Calculated properties

With r2SCAN+rVV10, we obtain for Sc replacing Ti (next to 8 Ru) in orthorhombic Ti₃Nb₂Ru₆Al [Pmm2] (1 in 6) (remark: doubtful: the average over energy may be far from the value at the Fermi level itself, and can even change the other way) a near-Fermi-level density of states (DOS, window half-width ≈ 0.4 eV) of 0.324 states/eV per atom.
Calculations on a neutral vacancy on the Li sublattice (site 2 of 3) in monoclinic Li₅IrO₄ [C2/m] (30-atom cell) with BLYP yield a near-Fermi-level density of states (DOS, window half-width ≈ 0.4 eV) of 0.296 states/eV per atom, a spin polarization P close to the Fermi level of -64.62 %, a total spin magnetic moment of the cell of 7 μ_B and a highest spin moment of any atom of 1.426 μ_B.